Computed values

| compound | space group | case | functional | result |
|---|---|---|---|---|
| Zn9P2Se6 | Imm2 | neutral vacancy on the Zn sublattice, Zn-rich | r2SCAN+rVV10 | defect formation energy 0.71 eV |
| Mg7Zn3O10 | P-6m2 | - | HSE | minimum vertical separation between the two lowest conduction bands near the CBM (HSE06, up to 5 eV) 0.32 eV |
| CuMnCrO4 (110) surface | P4122 | - | learned potential, on a structure that it relaxed and DFT didn't | MLIP adsorption energy of CO at the MLIP-relaxed geometry, without DFT relaxation -0.75 eV; MLIP adsorption energy of H2O at the MLIP-relaxed geometry, without DFT relaxation -0.93 eV; E_ads(CO) − E_ads(H2O) (MLIP energies, MLIP-relaxed geometry, no DFT relaxation) 0.18 eV |
| Y2Ni3Ga | P63/mmc | - | r²SCAN | V/N 16.0 Å3/atom |
| Ba2CaTeO6 | Fm-3m | - | r²SCAN | ΔE_f -2.63 eV per atom |
| Ir3Si2 | P-3m1 | (01-12) surface | r²SCAN | electron work function 5.16 eV |
| HgSn13Se26 | P-1 | - | r2SCAN+rVV10 | V/N 26.8 Å3/atom |
| CaWN2 (10-1) surface | P21/m | - | r²SCAN | electron work function 2.52 eV |
| TiSi15C16 | I-43m | (100) surface | r²SCAN | surface energy σ 3.74 J m⁻² |
| Hf2Ti5Al13 | P4/mmm | - | r²SCAN | shear modulus μ 77 GPa; Young's modulus E 189 GPa |
| K4MgTe3 | P21 | - | HSE | calculated minimum direct band gap 2.72 eV; calculated band gap with SOC 2.51 eV |
| Sb2SeS2 | P21/m | - | r2SCAN+rVV10 | net magnetic moment μ 0.00 μB per atom |
| AgAsSe2 | P-1 | - | r2SCAN+rVV10 | mean surface energy of the equilibrium morphology 0.30 J m⁻²; dominant facet family's share of the equilibrium crystal shape (ECS) area 27 %; flatness of the Wulff construction 1.36; elongation ratio of the Wulff shape 1.26; sphericity of the Wulff shape 0.86; formation energy at a particle size of 5 nm -0.045 eV per atom |
| GaThSe3 | R-3 | - | r2SCAN+D4 | shear modulus μ 12 GPa; Young's modulus E 31 GPa |
| Sr3CrN3 | P63/m | - | r²SCAN | V/N 19.6 Å3/atom |
| Bi4NiPd8Te6 | P3m1 | - | r²SCAN | D_calc 9.80 g/cm³; cohesive energy E_c 3.48 eV per atom; total density of states (TDOS) at E_F 0.451 per eV per atom |